First-principles data

PET-OMat-S+D3(BJ) (machine-learned potential) predicts that a neutral Zn-on-Ge antisite in chalcopyrite ZnGeP2 (I-42d) (32-atom cell, from the pure elements) has an energy of formation of 1.05 eV.
PBE gives a neutral Se-on-Zn antisite (next to 1 Se and 3 Te) in Zn2SeTe (P3m1) (36-atom cell, from the pure elements) an energy of formation of 2.54 eV.
SevenNet-l3i5 (machine-learned potential) gives a neutral interstitial H atom in 4H-germanium (P6₃/mmc, #194) (32-atom cell, from the pure elements) an energy of formation of 0.78 eV.
PET-OMat-S (machine-learned potential) gives neutral Y on the Mg site in hexagonal Y₂MgTe₄ (P6̄m2, #187) (28-atom cell, from the pure elements) an energy of formation of -0.98 eV.